First-principles data

- cubic BiCs3O3 [#198]: hybrid DFT (HSE06) calculated minimum direct energy gap 4.25 eV
- Gd2V2O2Se3 [P63/mmc], double counting: following, kelvin: 600: r2SCAN+DMFT at 600 K magnetic-ion share of the DMFT DOS at the gap edge where that share is smaller (0 if gapless or if a wide band sets the gap) 65 %